[WC] Cu2IrMg4, slab cut parallel to the (0001) plane, ≈14-Å-thick layer with the outermost Mg substituted by Cd, indices in the ordered crystal's lattice basis: DOS within ~0.2 eV of EF = 0.543 states/eV per atom
[PBEsol+DMFT] Co4Ca2Ge3P (P4mm), Ge_P⁰, 40-atom host supercell: largest long-lived d-shell local moment in the paramagnetic state = 0.244 μB, max. d-shell μ_inst = 1.383 μB